DFT results

With DFT (r2SCAN), we obtain for Mg2Al3VS8 [R-3m] a volume of 19.0 Å³/atom. With r2SCAN+rVV10, we obtain for Eu₁₁Zn₆Sb₁₂ [C2/m] a mean Bader atomic volume of europium of 21.8 Å³, a mean Bader atomic volume of zinc of 18.2 Å³ and a mean Bader atomic volume of antimony of 39.8 Å³. With DFT (r2SCAN), we obtain for PdCr₂Se₄ [Fd3̄m] a formation enthalpy of -0.64 eV per atom. Calculations on langbeinite-type Rb₂Cd₂Be₃F₁₂ with DFT (r2SCAN) yield a density of 3.85 g/cc.